Formula  Space group  Theory  Energy of formation [eV/atom]
Fe<sub>2</sub>ZnSi  P4/mmm  DFT-PBEsol  -0.27